Computed values

[HSE06] Cd2SeTe [No. 122]: unit-cell edge length a = 6.352 Å, c = 12.69 Å, mass per unit volume = 5.594 g cm⁻³, average nearest-neighbor distance = 2.713 Å, minimum atomic pair distance r_min = 2.674 Å
[r²SCAN] Na3Ba3SbBi2 [P31m]: unit-cell edge length a = 8.630 Å, c = 5.121 Å
[r²SCAN] Th2N2S [No. 164], Br substitutional on S (BrS), 1/6 substitution: unit-cell edge length a = 4.021 Å, c = 7.039 Å, doped-site bond distance d_avg, averaged over the 12 nearest neighbours = 3.345 Å, change in average atomic volume = 1.388 %
[HSE06] rutile MgF2 [No. 136]: unit-cell edge length a = 4.641 Å, c = 3.054 Å, mass per unit volume = 3.145 g cm⁻³, average nearest-neighbor distance = 1.992 Å, Mg–neighbour distance averaged over the 6 closest atoms = 1.997 Å [experiment: a = 4.62, c = 3.05 Å (rutile), density = 3.15 g/cm³ (sellaite, 298 K)]
[r²SCAN] Hf3N [No. 182], Zr substitutional on Hf (ZrHf), 1/18 substitution: unit-cell edge length a = 5.567 Å, c = 5.191 Å, doped-site bond distance d_avg, averaged over the 2 nearest neighbours = 2.260 Å, change in average atomic volume = 0.300 %
[r²SCAN] HfTiFe2Ir2Ga2 [No. 115], Sn substitutional on Ga (SnGa) (site 1 of 2), 1/8 substitution (remark: doubtful): unit-cell edge length a = 4.305 Å, c = 6.142 Å, doped-site bond distance d_avg, averaged over the 8 nearest neighbours = 2.722 Å, change in average atomic volume = 2.599 %
[r²SCAN] Mg5In4Ga [P4/mmm]: unit-cell edge length a = 3.176 Å, c = 21.66 Å
[r²SCAN] ScInN2 [No. 156], Ge substitutional on Sc (GeSc) (site 1 of 3), 1/9 substitution: unit-cell edge length a = 3.570 Å, c = 16.07 Å, doped-site bond distance d_avg, averaged over the 4 nearest neighbours = 1.902 Å, change in average atomic volume = -0.476 %